Within r2SCAN on PBEsol geometries, Sn on W's site at the ⟨100⟩ edge dislocation in W in Im-3m (Burgers vector ⟨100⟩, line along ⟨011⟩, glide plane (011), one defect per 8.9 Å of line) (remark: this method missed its lab check) is found to have a binding energy to the dislocation (positive = attractive) of 1.76 eV.

Within transition-state theory with Eckart tunneling on PBE0-D3(BJ)//ωB97X-D3(BJ), the gas-phase protolysis Ru(CH3)Cp(CO)2 + CH3CH2OH → Ru(CH3CH2O)Cp(CO)2 + CH4 (remark: the same calculation in ωB97M-V missed its lab check on rates; another path may be far faster) is found to have a log₁₀ of the second-order rate constant (cm³ molecule⁻¹ s⁻¹) in the infinite-pressure limit at 100 °C of -42.2, a log₁₀ of the second-order rate constant (cm³ molecule⁻¹ s⁻¹) in the infinite-pressure limit at 200 °C of -36.5, a log₁₀ of the second-order rate constant (cm³ molecule⁻¹ s⁻¹) in the infinite-pressure limit at 300 °C of -32.7 and a log₁₀ of the second-order rate constant (cm³ molecule⁻¹ s⁻¹) in the infinite-pressure limit at 400 °C of -30.0.

Within detailed balance with unit sticking on optB88-vdW//rev-vdW-DF2, Al(dmap)I2 adsorbed on Al-terminated Ni2Al3(10-11) (dmap: 1-dimethylamino-2-propoxide) (remark: the same calculation in rev-vdW-DF2 missed its lab check on binding energies; some starts fell apart, so it may be short-lived) is found to have a log10(k<sub>d</sub>/s⁻¹) for desorption at 200 °C of -4.2, a log10(k<sub>d</sub>/s⁻¹) for desorption at 300 °C of -0.3 and a log10(k<sub>d</sub>/s⁻¹) for desorption at 400 °C of 2.4.

Within r2SCAN+rVV10, the band of the C-H stretch of CH2 bonded to C and Ru (the higher in wavenumber of 2 such; one mode per cell) at the reacting site after the step Pt(MeCp)Me3 → C9H15Pt* + H* (Pt(MeCp)Me3 dissociates at a C-H bond of the ring's methyl) on Ru(0001), with a quarter layer of O in hcp hollows (2×2) (1.0 nm² surface cell) (remark: such values missed their lab check in r2SCAN+rVV10; the product may have lower forms) is found to have a harm. freq. of 3063 1/cm, an anharmonicity-corrected wavenumber (Morse model) of 2928 1/cm and a harmonic wavenumber ν̃ of the deuterated analogue (D instead of H) of 2263 1/cm.

Within optB88-vdW on rev-vdW-DF2 geometries, an ordered monolayer of the thiol C7H8S (R-SH → RS* + ½ H2, R = benzyl) on bare Cu(100) (remark: not checked against measurements; without the metal adatoms that real thiolates bind; a small difference, which magnifies errors) is found to have a ΔE<sub>rxn</sub> per additional molecule for a coverage change from 3.94 to 4.51 nm⁻² (exothermic if negative) of -1.7 eV and a ΔE<sub>rxn</sub> per additional molecule for a coverage change from 4.51 to 5.26 nm⁻² (exothermic if negative) of -1.1 eV.

Within r2SCAN+rVV10, the reaction NH2* + N2H4 → NHNH2* + NH3 (surface group's replacement) on amorphous Si2N2O with 1.7 NH2, 3.4 OH and 3.4 NH per nm² (cell area 1.18 nm²) (remark: one patch of a glass that a learned potential made) is found to have a Hirshfeld charge Q<sub>Hirsh</sub> (reacting H, TS) of 0.08 e.

Within transition-state theory on rev-vdW-DF2//r2SCAN+rVV10, the reaction N-H* + WF6 → N-WF5* + HF (first ligand exchange) on TiN(111) capped by a complete NH layer occupying the next N layer's sites (0.93 nm² supercell) (remark: r2SCAN+rVV10 missed its lab check on barriers; a higher saddle may lie on the way; a lower path may exist; the products lie above the transition state) is found to have a log₁₀ of the rate of crossing the barrier from the gas, per free site, in s⁻¹, at p = 1 Torr and T = 200 °C of -6.2, a log₁₀ of the rate of crossing the barrier from the gas, per free site, in s⁻¹, at p = 1 Torr and T = 300 °C of -4.9, a log₁₀ of the rate of crossing the barrier from the gas, per free site, in s⁻¹, at p = 1 Torr and T = 400 °C of -4.0, a log10 of the rate coefficient in s⁻¹ for crossing the barrier out of the adsorbed state at 100 °C of -10.5, a log10 of the rate coefficient in s⁻¹ for crossing the barrier out of the adsorbed state at 200 °C of -6.0 and a log10 of the rate coefficient in s⁻¹ for crossing the barrier out of the adsorbed state at 300 °C of -3.0.

Within RPBE, diffusion of the interstitial C along the coincidence interface of Si-terminated CoSi2(111) with Si-terminated 3C-SiC(111) (matched at 9:13 surface cells, rotated by 13.9°, SiC strained by 1.5% and 1.5%) (remark: the same calculation in r2SCAN missed its lab check; an idealized interface) is found to have a barrier height for diffusive migration along [-101] of 2.81 eV and a barrier height for diffusive migration along [1-21] of 2.81 eV.

Within optB88-vdW//rev-vdW-DF2, SiH<sub>2</sub>Cl<sub>2</sub>(a) → SiHCl<sub>2</sub>(a) + H(a) on Si-terminated NbSi<sub>2</sub>(10-12) predosed to a coverage of 5.2 I atoms/nm² (supercell area of 1.53 nm²) (remark: the same calculation in rev-vdW-DF2 missed its lab check on clean surfaces' barriers; the layer rearranges into a higher form than its reference, and a lower one may exist; the barrier may be far too high, as the top wasn't joined to the reactant; any barrier to entering the layer is left out; no saddle, as the path falls straight to the products) is found to have an E<sub>a</sub>,app along the proposed path (gas-phase reactant as reference) of -0.12 eV.

C<sub>Se</sub> in MgZn<sub>3</sub>Se<sub>4</sub> in P-43m (atomically ordered alloy) was studied in HSE06 (remark: a charge may not be stable; the host's gap may be too narrow), where its (+3/+1) charge transition level above the VBM equals 0.24 eV, its (+3/+1) charge transition level below the CBM equals 2.40 eV, its (+1/0) charge transition level above the VBM equals 0.66 eV, its (+1/0) charge transition level below the CBM equals 1.98 eV, its (0/-1) charge transition level above the VBM equals 0.69 eV and its (0/-1) charge transition level below the CBM equals 1.95 eV.

the reaction SiCl4* → SiCl3* + Cl* on Co/Si-terminated CoSi(100) precovered with 3.4 CO per nm² (1.17 nm² cell) was studied in harmonic transition-state theory on optB88-vdW//rev-vdW-DF2 (remark: the same calculation in rev-vdW-DF2 missed its lab check on clean surfaces' barriers; any barrier to entering the layer is left out; DFT didn't follow the whole path; may be too fast, as any rise to the separated fragments isn't counted), where its common logarithm of the reaction probability per surface collision from the gas phase at 300 °C, layer blocking not included equals -0.4.

Within PBEsol, La/W co-substituted rutile TiO<sub>2</sub> (2 La and 1 W per 16 f.u., each replacing one Ti) (most stable configuration found, cell and ions fully relaxed, P1 symmetry, ideal rutile axes (a ≤ b)) (remark: the same calculation in PBEsol on the r2SCAN+rVV10 structure missed its lab check; the rutile cell is partly reconstructed; the rutile cell can't hold a distortion that may lower it) is found to have an ε<sub>∞</sub>,aa of 6.05, a relative permittivity at optical frequencies for E ∥ b of 6.04 and an ε<sub>∞</sub> along c of 6.68.

Pmc21 MgZnO<sub>2</sub> doped with 2.6×10^21 cm^-3 Ga on Mg sites (12.5% substitution) (ordered alloy, periodically repeated neutral dopants, lattice constants fixed at the undoped r2SCAN values, no SOC) was studied in TASK on r2SCAN geometries (remark: not checked against measurements), where its E<sub>F</sub> − E<sub>C</sub> (rigid-band approximation, undoped host at the same electron concentration) equals 1.484 eV and its DOS(E<sub>F</sub>) of the pristine host under equivalent rigid-band electron doping equals 3.4e+21 per eV per cm³.

Within HISS, the C<sub>i</sub>–P<sub>C</sub> center in 4H-carborundum (quasi-cubic (k) C site, total magnetic moment 0 μB for q = +3 and 1 μB for q = +2, metastable configuration for q = +3) (remark: it has rearranged away from the named sites; the pair isn't bound at some charges) is found to have a mass-weighted structural difference ΔQ = (Σ m<sub>i</sub> ΔR_i²)^½ between charge states +3 and +2 of 4.31 amu^½ Å and a largest single-atom relaxation between charge states +3 and +2 of 0.92 angstrom.

Ag<sub>i</sub> in alpha-aluminium trifluoride (chemical potentials referenced to the elemental phases) was studied in HSE06 (remark: a lower state may be missing; not checked against measurements), where its energy of defect formation with the Fermi level at the gap centre equals 2.66 eV, its most stable charge state with the Fermi level at midgap equals 1 e, its formation energy (charge +2, Fermi level at VBM) equals -3.73 eV and its formation energy (charge +1, Fermi level at VBM) equals -2.61 eV.

a V_O–2H complex near the Al<sub>2</sub>O<sub>3</sub>/GaN(0001) interface (4.8 Å deep in a-Al<sub>2</sub>O<sub>3</sub> on Ga-face GaN (0001), interface 1) was studied in r²SCAN (remark: one site in one model; the same calculation in HSE06 missed its lab check), where its energy of the +2/0 transition level relative to the valence-band edge of GaN equals 2.07 eV.

Within LC-ωPBE-D3(BJ)/SMD//B3LYP-D4, the reaction of HCl with AlCl₂(H₂O)–NHAl(OH)₂(H₂O) (model compound for AlN) that cleaves the Al–N linkage in aqueous solution (explicit solvation by 3 extra waters, 1 molar etchant in preassociated form, bond from metal to entering group formed first) (remark: this method missed its lab check; the change with temperature is unreliable; a structure keeps a stray imaginary mode; the metal has fewer neighbors than in many solids, so may react far more easily than its film; the metal may hold too few waters; ωB97M-V's barriers on metals are below measured ones; forms with a further bridge, which can be much lower, were left out) is found to have a per-bond log10 TST rate (rate in s⁻¹) for 1 M preassociated etchant at T = 80 °C of 0.5.

Within r²SCAN, an O atom (bonded to 1 In and 2 Ga; 1.76 Å from the defect) at interstitial H (charge +1; as a hydroxyl; nearest metals Ga at 2.3 Å, Ga at 2.5 Å, Ga at 2.7 Å, In at 2.9 Å and In at 3.1 Å) in a-InGaO (In:Ga = 1:5) (remark: such values missed their lab check; a learned potential made the glass) is found to have a ¹⁷O quadrupole coupling constant (C_Q) of 4.14 MHz and a η<sub>Q</sub> of 0.48.

Zn on W's site in amorphous W64B20N16 (mean over sites) was studied in r²SCAN (remark: a learned potential made the glass), where its Zn Bader charge equals 0.26 e, its Bader atomic volume of Zn equals 11.2 Å3, its on-site magnetic moment of Zn equals 0 Bohr magnetons and its nearest-neighbor distance of Zn equals 2.25 angstrom.

Within DD-PBE0 on HSE06 geometries, the Li<sub>i</sub>–Y<sub>Hf</sub> center in m-hafnium(IV) oxide (charge +1, spin 1/2, about C1 symmetry, nucleus: O with 3 Hf at 2.04 to 2.18 Å, 2.65 Å from the atom with the most spin) (remark: a lower, rearranged state exists) is found to have an isotropic hyperfine interaction with the oxygen-17 nucleus of -14.2 MHz, an anisotropic ¹⁷O hyperfine coupling constant b (A∥ = a + 2b) of -17.2 MHz, a C<sub>Q</sub>(¹⁷O) of -1.79 MHz and a local spin population from Voronoi analysis of 0.100 electrons.

Within r2SCAN on HSE06 geometries, the Mg<sub>Ga</sub>–In<sub>Ga</sub> center in wurtzite gallium mononitride in P6<sub>3</sub>mc (charge 0, spin 1/2, about C1 symmetry, nucleus: Ga with 4 N at 1.91 to 1.96 Å, 1.91 Å from the atom with the most spin, the highest in isotropic coupling's size of 3 such) (remark: may not be the lowest state of this charge; the cell is far too small for this state; sensitive to the k-mesh) is found to have a ⁶⁹Ga quadrupole coupling constant of -11.4 MHz and a local spin population from Voronoi analysis of -0.001 electrons.

Within transition-state theory on r2SCAN+rVV10, one Ne atom in amorphous Zr2Al2O7 (remark: not checked against measurements; a learned potential made the glass; uncertain by an order of magnitude or more; a real film may be far more permeable; in some cells counted from a lower form of the glass) is found to have a log10 permeability in mol/(m s Pa) at 25 °C (dilute-gas limit, median of 5 cells) of -62.7, a log10 permeability in mol/(m s Pa) at 200 °C (dilute-gas limit, median of 5 cells) of -44.8 and a log10 permeability in mol/(m s Pa) at 400 °C (dilute-gas limit, median of 5 cells) of -35.7.

the Ti(C<sub>6</sub>H<sub>6</sub>)<sub>2</sub>/SiH<sub>3</sub>CH<sub>3</sub> thermal ALD process for TiSi on Si-terminated TiSi(210) (b < c < a setting) (doses: 10 Pa for 2 s then 100 Pa for 10 s, with 5 s purges) was studied in a mean-field microkinetic model on RPBE//rev-vdW-DF2 (worse than guessing on published processes) (remark: this model missed its lab check; the model has no sink for the precursor's carbon, so any that stays limits growth; no growth of TiSi, with solid SiC favoured; that may be false, as this functional puts deposition too far uphill), where its net number of Si atoms deposited per unit area per cycle at 200 °C equals 0.00 atoms/nm², its net number of Ti atoms deposited per unit area per cycle at 200 °C equals 0.00 atoms/nm², its net number of Si atoms deposited per unit area per cycle at 300 °C equals 0.00 atoms/nm² and its net number of Ti atoms deposited per unit area per cycle at 300 °C equals 0.00 atoms/nm².

Within rev-vdW-DF2//r2SCAN+rVV10, the reaction Ga(OiPr)* + F* + iPrOH(g) → Ga(OiPr)2* + HF(g) at a top Ga atom (originally bonded to 5 F) on five-coordinate site of GaF<sub>3</sub>(01-12) (2.01 nm² supercell) (remark: not checked against measurements; a state may be metastable) is found to have an energy change on ligand uptake of 0.44 eV.